BaPdH6 (R-3m); revTPSS; theoretical min. direct gap: 2.501 eV
Rb2K2OBr2 (I4/mmm); BLYP+D3; electron band mass: 0.37 m_0